First-principles data

## (101) face of alpha-cristobalite SiO2 carrying 4.9 hydroxyls per square nanometre as single silanols, surface O atom (bonded to Si, and to Hf of the adsorbate; 0.3 Å below the adsorbate-free surface's top heavy atom) beside the adsorbed product of the step O-H* + HfCl4 → O-HfCl3* + HCl, surface coverage 0.61 nm⁻²
HSE06 ΔSCF on r2SCAN+rVV10 geometries results
remark: its lab check passed, but had no case like this; the product may have lower forms
oxygen 1s ionisation energy referred to the adsorbate-free surface's vacuum level after calibration against a single measured line: 537.28 eV
O 1s CLS relative to the substrate component: -0.67 eV

## hydroxylated (0001) surface of α-Al2O3 with a bridging OH density of 15.3 nm⁻², surface O atom (bonded to 2 Al, and to Hf of the adsorbate; accepting an H bond from O; level with the adsorbate-free surface's top heavy atom) beside the adsorbed product of the step O-H* + Hf(NEt2)4 → O-Hf(NEt2)3* + HNEt2, surface coverage 0.73 nm⁻²
PBEsol ΔSCF on r2SCAN+rVV10 geometries results
remark: its lab check passed, but had no case like this; the product may have lower forms
oxygen 1s ionisation energy referred to the adsorbate-free surface's vacuum level after calibration against a single measured line: 533.63 eV
O 1s CLS relative to the substrate component: -0.71 eV

## hydroxylated m-HfO2(-111) with terminal and bridging OH coverages of 2.3 and 2.3 nm⁻², surface O atom (bonded to H and Hf, and to B of the adsorbate; 0.2 Å above the adsorbate-free surface's top heavy atom) beside reacted B2H6 (rearranged), surface coverage 0.76 nm⁻²
r2SCAN ΔSCF on r2SCAN+rVV10 geometries results
remark: its lab check passed, but had no case like this; other products may be lower
oxygen 1s ionisation energy referred to the adsorbate-free surface's vacuum level after calibration against a single measured line: 538.45 eV
O 1s CLS relative to the substrate component: 3.25 eV
O 1s CLS in the initial-state approximation, relative to the substrate peak: 1.72 eV
screening component of the substrate-referenced oxygen 1s binding-energy shift: 1.53 eV